First-principles data

Compound & Space group & System & Method & Cell spin magnetic moment [μB] \\
\hline
VS2N3Br2 & #2 & neutral S vacancy defect (Va_S) (site 1 of 2), 32-atom host supercell & HSE06+D3(BJ) & 2 \\